Calculated properties

Task: estimate the DFT (r2SCAN) result for GeSiCSn in P3m1.
Answer: density of states within about 0.2 eV of the Fermi level 0.041 states/eV per atom

Task: estimate the DFT-PBEsol result for tetragonal Ga3Ta2 in #83.
Answer: density of states within about 0.2 eV of the Fermi level 0.476 states/eV per atom, shear modulus (Hill average) 55.42 GPa, Young's modulus (Hill average) 149.1 GPa, elastic constant C11 232.2 GPa, elastic constant C12 99.58 GPa and elastic constant C13 144.6 GPa